Calculations on Cd3SSeTe (P3m1) with HSE06 hybrid DFT yield a computed Eg (direct) of 0.748 eV.

Calculations on the potassium lithium tantalum oxide KLiTa2O6 (R3) (at 6 GPa) with HSE06@PBE yield a computed Eg (direct) of 4.925 eV.

Calculations on the barium aluminum zirconium oxide BaAl2ZrO6 (P4/mmm) (lattice parameters set to BaAl2TiO6 values) with DFT (PBE) yield a computed Eg (direct) of 2.129 eV.

As measured, SnSe2 (P-3m1) has a smallest direct gap of 1.97 eV (CdI2 type, single crystal, 77 K, allowed direct transitions, optical absorption edge). With r2SCAN+rVV10, we obtain for CdI2-type SnSe2 a computed Eg (direct) of 1.195 eV.